Computed values

| Formula | System | Functional | Remark | Gain of s electrons in the atom's sphere (relative to the same atom without the defect) |
|---|---|---|---|---|
| InGaZnO$_{4}$ with an amorphous structure | Ga atom (with a share of the trapped electrons; neighbours O at 1.85, 1.88 and 1.94 Å; nearest metal In at 2.69 Å; 3.0 Å from the defect) at interstitial H (charge -1; as a hydroxyl; nearest metals Ga at 2.4 Å, Zn at 2.7 Å, In at 2.7 Å, Ga at 2.9 Å and Ga at 3.0 Å) | r2SCAN | a learned potential made the glass; metals trap two of the electrons, and in HSE06 such forms are almost never as stable as charge +1; includes a lasting rearrangement of the glass | 0.10 |